{"compound": "GaTaO4", "space_group": "Cmmm", "method": "WC", "remark": "doubtful: it includes the strain energy of another functional's geometry", "formation energy [eV/atom]": -2.5}
{"compound": "Ag2CdGeTe4", "space_group": "I-42m, #121", "method": "r2SCAN", "formation energy [eV/atom]": -0.2}
{"compound": "Ca2Pt2CoNiP4", "space_group": "C222, #21", "method": "HSE06", "formation energy [eV/atom]": -0.9}
{"compound": "SrPtGa3", "space_group": "I4mm, #107", "method": "r²SCAN+SOC", "formation energy [eV/atom]": -0.7}
{"compound": "CaNiZn", "space_group": "Imma, #74", "method": "PBEsol", "formation energy [eV/atom]": -0.2}
{"compound": "BaSrCuO2Se", "space_group": "I4/mmm", "method": "LAK", "remark": "doubtful: it includes the strain energy of another functional's geometry", "formation energy [eV/atom]": -2.1}
{"compound": "ZnCN2", "space_group": "I-4m2, #119", "method": "LDA", "formation energy [eV/atom]": -0.2}
{"compound": "AlNbO4", "space_group": "I41md, #109", "method": "MACE-MPA-0 (machine-learned potential)", "formation energy [eV/atom]": -2.9}
{"compound": "SnBi4O7", "space_group": "P-3m1, #164", "method": "HSE06", "remark": "doubtful: it includes the strain energy of another functional's geometry", "formation energy [eV/atom]": -0.8}
{"compound": "Ta2Ti3N5", "space_group": "P-6m2", "method": "PBEsol", "formation energy [eV/atom]": -1.5}
{"compound": "Ta3Al2", "space_group": "P4/mbm, #127", "method": "HSE06", "remark": "doubtful: it includes the strain energy of another functional's geometry", "formation energy [eV/atom]": -0.3}
{"compound": "HfSnSSe3", "space_group": "Cm, #8", "method": "r²SCAN+D3(BJ)", "formation energy [eV/atom]": -1.1}